First-principles data

We ran r2SCAN meta-GGA on an Ir_Ru center in rhombohedral Sc4RuZnGa2 [R-3m, No. 166] (1 of 4 replaced) and found that its energy of substitution is -0.81 eV.

When trigonal AuAgCuIn (11-20) [P3m1, No. 156] (slab thickness = 4.5 Å) is calculated with r2SCAN+SOC (remark: doubtful), the density of electronic states g(E) within roughly 0.2 eV on either side of the Fermi level is 0.368 states/eV per atom.